{"formula": "Cu2AlGaO4", "sg": "P-3m1, No. 164", "case": "(0001)-plane biaxial strain: -2%", "xc": "DFT (PBE)", "remark": "doubtful", "ε⊥ (normal to the (0001) plane) [%]": 0.723}
{"formula": "NbWS3Se", "sg": "P3m1, No. 156", "case": "(0001)-plane biaxial strain: +3%", "xc": "rev-vdW-DF2", "ε⊥ (normal to the (0001) plane) [%]": -1.001}
{"formula": "wurtzite gallium(III) antimonide", "case": "(0001)-plane biaxial strain: +1%", "xc": "DFT (PBEsol)", "ε⊥ (normal to the (0001) plane) [%]": -0.406}
{"formula": "ScCu2GaO4", "sg": "P-3m1, No. 164", "case": "(0001)-plane biaxial strain: -3%", "xc": "DFT (PBE)", "ε⊥ (normal to the (0001) plane) [%]": 1.430}
{"formula": "ordered Ta0.4Nb0.6N", "sg": "P-6m2, No. 187", "case": "(0001)-plane biaxial strain: -1.5%", "xc": "DFT (PBE)", "ε⊥ (normal to the (0001) plane) [%]": 0.547}
{"formula": "2H-AgCoO2", "sg": "P63/mmc", "case": "+0.75% biaxial strain in the (0001) plane", "xc": "DFT (PBEsol)", "ε⊥ (normal to the (0001) plane) [%]": -0.471}
{"formula": "CoPt2Ni", "sg": "P3m1, No. 156", "case": "(0001)-plane biaxial strain: -3%", "xc": "DFT (PBEsol)", "ε⊥ (normal to the (0001) plane) [%]": 2.508}
{"formula": "Ti2Nb3VN6", "sg": "P3m1, No. 156", "case": "(0001)-plane biaxial strain: +1%", "xc": "DFT (PBEsol)", "ε⊥ (normal to the (0001) plane) [%]": -1.001}